DFT results

ωB97M-V/SMD//B3LYP-D4 gives the hydrolytic cleavage of Si-O in Si(OH)3-OH facilitated by H3PO4, in water (3 added explicit waters, c(etchant) = 1 mol/L, along the associative path) (remark: this method missed its lab check) an electronic energy of the reactant complex relative to the separated reactants of -52.0 kJ/mol.